Computed values

Crystal & Symmetry & Case & Theory & Result \\
\hline
A15 PtV$_{3}$ & - & aluminum incorporated on the platinum sublattice (Al$_{Pt}$), 12.5% Al & r2SCAN+SOC & density of electronic states g(E) within roughly 0.4 eV on either side of the Fermi level 1.017 states/eV per atom \\
Rh$_{4}$CaAs$_{3}$ & P4/mmm & germanium incorporated on the arsenic sublattice (Ge$_{As}$) (8-fold site), 1 in 12 & SCAN+rVV10 & density of electronic states g(E) within roughly 0.4 eV on either side of the Fermi level 0.384 states/eV per atom \\
Cu$_{3}$SrO$_{4}$ & Pm$\bar{3}$n & antimony incorporated on the copper sublattice (Sb$_{Cu}$), 1 in 12 & r2SCAN+SOC & density of electronic states g(E) within roughly 0.4 eV on either side of the Fermi level 0.406 states/eV per atom \\
Ni$_{5}$Rh$_{2}$Ir & I4/mmm & - & BEEF-vdW & density of electronic states g(E) within roughly 0.4 eV on either side of the Fermi level 1.619 states/eV per atom; spin polarization P close to the Fermi level -23.83 %; largest local magnetic moment (spin contribution) 0.767 μB \\